Computed values

NiPt2Ag in R-3m, #166 was studied in DFT (r2SCAN), where its lightness in the CIE L*a*b* color space equals 83, its CIELAB a* equals 2, its color parameter b* equals 4 and its CIE 1976 a,b chroma equals 5.
Sc3Pd2Cu in P-3m1, #164 was studied in DFT (r2SCAN), where its lightness in the CIE L*a*b* color space equals 70, its CIELAB a* equals 14, its color parameter b* equals 22 and its CIE 1976 a,b chroma equals 26.